[r2SCAN meta-GGA] InGaZnO4 (amorphous, quench rate = 270 K/ps), Ga atom (bonded to 4 O; to 5 O without the defect; 2.42 Å from the defect) at an O vacancy (charge 0; the missing O was bonded to 2 In and 1 Ga; nearest metals In at 1.7 Å, In at 1.8 Å, Ga at 2.4 Å, Ga at 3.5 Å and In at 3.7 Å) (remark: such values missed their lab check; a learned potential made the glass; includes a lasting rearrangement of the glass): nuclear quadrupole coupling constant C_Q of ⁷¹Ga = 46.4 MHz, EFG asymmetry parameter η = 0.28